Simulation summary

[GGA-PBEsol] AgMnAlTe3 (Cm) (remark: not the ground state): formation energy from the elements = -0.2 eV atom⁻¹
[GGA-PBEsol] TiRuRhAl (P4mm): formation energy from the elements = -0.9 eV atom⁻¹
[GGA-PBEsol] PbYAgS2Se (Cmcm): formation energy from the elements = -1.0 eV atom⁻¹
[DFT-LDA] MgTiCuPt (F-43m) (remark: doubtful: it includes the strain energy of another functional's geometry): formation energy from the elements = -0.5 eV atom⁻¹
[PET-OMAD-S (machine-learned potential)] Al2Ga2NAs3 (Cm): formation energy from the elements = -0.3 eV atom⁻¹
[WC] BaPbSe2 (R-3m) (remark: doubtful: it includes the strain energy of another functional's geometry): formation energy from the elements = -1.3 eV atom⁻¹
[r2SCAN+SOC] Ti2CGe (R3m): formation energy from the elements = -0.9 eV atom⁻¹
[r²SCAN] gallium niobate (GaNbO4) (Cmcm): formation energy from the elements = -2.4 eV atom⁻¹
[MS0] ordered Na0.5Li0.5SnF3 (R3): formation energy from the elements = -2.5 eV atom⁻¹
[r²SCAN] ordered GaP0.125As0.75Sb0.125 (R3m): formation energy from the elements = -0.4 eV atom⁻¹
[PET-MAD-S 1.6 (machine-learned potential)] CaY2SnN (P4/mmm): formation energy from the elements = -1.2 eV atom⁻¹
[HSE] Li2Ag2TiSe4 (C222) (remark: doubtful: it includes the strain energy of another functional's geometry): formation energy from the elements = -0.8 eV atom⁻¹
[HSE] Rb2K2BeAs2 (R-3m): formation energy from the elements = -0.5 eV atom⁻¹
[r²SCAN] Ba2CdF6 (Immm): formation energy from the elements = -3.6 eV atom⁻¹
[AM05] LaPtGe2As (I4mm): formation energy from the elements = -0.8 eV atom⁻¹
[PBEsol+D3] Cu2In (I4/mmm) (remark: doubtful: it includes the strain energy of another functional's geometry): formation energy from the elements = 0.0 eV atom⁻¹ [measured: Cu2In (η, P63/mmc): formation enthalpy -24 kJ/mol]
[r²SCAN] Pt4Pd6LiAu (I4/mmm): formation energy from the elements = -0.1 eV atom⁻¹
[r²SCAN] ordered CdS0.25Se0.25Te0.5 (P3m1): formation energy from the elements = -0.6 eV atom⁻¹
[r2SCAN+D3(BJ)-ATM] ordered Sr2AuAs0.5P0.5 (P2/m): formation energy from the elements = -1.1 eV atom⁻¹
[HSE] HgIn2Te3Se (Cm): formation energy from the elements = -0.5 eV atom⁻¹
[SevenNet-l3i5 (machine-learned potential)] ordered Ag2Si0.5Ge0.5SeS2 (Cm): formation energy from the elements = -0.3 eV atom⁻¹
[r²SCAN] Ba2CaB2O6 (C2/m): formation energy from the elements = -3.1 eV atom⁻¹
[PET-OMat-S (machine-learned potential)] MoNiCu2 (P4mm): formation energy from the elements = 0.1 eV atom⁻¹
[RPA@r2SCAN] BeZnSe2 (P-4m2): formation energy from the elements = -0.9 eV atom⁻¹
[mBEEF] Ga2Al2P3Sb (P3m1) (remark: doubtful: it includes the strain energy of another functional's geometry): formation energy from the elements = -0.5 eV atom⁻¹
[HSE] HfTiZnCu (P4mm) (remark: doubtful: it includes the strain energy of another functional's geometry): formation energy from the elements = -0.1 eV atom⁻¹
[GGA-PBEsol] lithium strontium orthosilicate (Li2SrSiO4) (I-42m): formation energy from the elements = -2.7 eV atom⁻¹
[HSE] Hf3TaCN3 (P4/mmm): formation energy from the elements = -1.5 eV atom⁻¹
[HSE] LaYNb2O8 (I-4): formation energy from the elements = -3.3 eV atom⁻¹
[optB86b-vdW] InSbO2 (R-3m): formation energy from the elements = -1.3 eV atom⁻¹
[HSE] K3RbSn2As4 (Cm): formation energy from the elements = -0.5 eV atom⁻¹
[AM05] MgZnSn (P63mc): formation energy from the elements = -0.1 eV atom⁻¹